| Formula | Space group | System | Theory | Remark | Result |
|---|---|---|---|---|---|
| InGaS3 | R32 | +0.8% biaxial strain in the (0001) plane | DFT-PBEsol | - | hole effective mass mh* harmonically averaged over directions 0.647 m_0; strain energy per atom 1.297 meV/atom; avg. in-plane stress (+ = tension) 1.369 GPa |
| AlB5N6 | Amm2 | - | PBE+D3(BJ) | doubtful | hole effective mass mh* harmonically averaged over directions 1.133 m_0 |